First-principles data

We ran transition-state theory on r2SCAN+rVV10 on the reaction O-H* + HfCp(OMe)3 → O-Hf(OMe)3* + CpH (HfCp(OMe)3 = (cyclopentadienyl)trimethoxohafnium) on β-Si3N4(0001) with surface group densities of 6.0 nm⁻² (OH) and 6.0 nm⁻² (NH) (in-plane cell area 1.50 nm², pressure of the gas 10 Pa) (remark: this method missed its lab check on sticking probabilities; a higher saddle may lie on the way; the slab has a lower form; with estimated vibrations) and found that its log10 of the first-order pre-exponential factor for reaction of the adsorbed species in s⁻¹ at 250 °C is 13.1 and its log10 of the rate constant from the adsorbed state in s⁻¹ at 250 °C is 3.2.
We ran transition-state theory on r2SCAN+rVV10 on the reaction O-[C4H12NSi]* + HfI4 → O-HfI3* + [C4H12NSi]I at a full inhibitor layer of bis(dimethylamino)dimethylsilane (bound by SiMe2(NMe2)2 + H* → SiC4H12N* + C2H7N; 2.1 per nm²), less one molecule per cell, on OH-terminated amorphous SiO2 (4.1 OH nm⁻²) (in-plane cell area 1.45 nm², pressure of the gas 10 Pa) (remark: not checked against measurements; one patch of a glass that a learned potential made; the reference layer relaxed to a lower form; the slab has a lower form; with estimated vibrations) and found that its log10 of the first-order pre-exponential factor for reaction of the adsorbed species in s⁻¹ at 250 °C is 13.1 and its log10 of the rate constant from the adsorbed state in s⁻¹ at 250 °C is -4.1.
We ran transition-state theory on r2SCAN+rVV10 on the reaction Mo(CO)6 → Mo(CO)5* + CO* at a full inhibitor layer of benzenethiol (bound by PhSH → C6H5* + S* + ½ H2; 2.0 per nm²) on bare W(110) (1.48 nm² cell, gas at 10 Pa) (remark: not checked against measurements; with estimated vibrations) and found that its log10 of the first-order pre-exponential factor for reaction of the adsorbed species in s⁻¹ at 250 °C is 13.1 and its log10 of the rate constant from the adsorbed state in s⁻¹ at 250 °C is 1.0.
When the reaction MoOCl4 → MoOCl3* + Cl* at a full inhibitor layer of aniline (bound by aniline → C6H6N* + ½ H2; 4.5 per nm²) on pristine TiN(100) (in-plane cell area 1.78 nm², pressure of the gas 10 Pa) is calculated with transition-state theory on r2SCAN+rVV10 (remark: not checked against measurements; an unconfirmed saddle; its electronic state is in doubt; the adsorbed precursor is ionized, so this holds only at about one per cell; the top may be a constrained point on the way into the layer; with estimated vibrations), the log10 of the first-order pre-exponential factor for reaction of the adsorbed species in s⁻¹ at 400 °C is 10.9 and the log10 of the rate constant from the adsorbed state in s⁻¹ at 400 °C is 4.3.
We ran transition-state theory on r2SCAN+rVV10 on the reaction CF3C2H4SH → C3H4F3S* + H* (by C-H scission) on bare Ru(0001) (1.01 nm² cell, gas at 10 Pa) (remark: this method missed its lab check on sticking probabilities; with estimated vibrations) and found that its log10 of the first-order pre-exponential factor for reaction of the adsorbed species in s⁻¹ at 250 °C is 13.0 and its log10 of the rate constant from the adsorbed state in s⁻¹ at 250 °C is 7.7.